low-density a-InGaZnO4 model with ρ = 5.53 g·cm⁻³, Ga atom (neighbours O at 1.83, 1.85 and 1.87 Å; H at 1.60 Å; nearest metal Zn at 2.89 Å; 1.6 Å from the defect) at an O vacancy holding one H (charge +1; as H on metal; the missing O was bonded to 1 In and 2 Ga; nearest metals Ga at 1.7 Å, In at 2.2 Å, Ga at 2.5 Å, Zn at 3.0 Å and Ga at 3.5 Å)
functional: r²SCAN
remark: such values missed their lab check; a learned potential made the glass
⁷¹Ga quadrupolar coupling constant C_Q: 13.5 MHz
EFG asymmetry parameter η: 0.74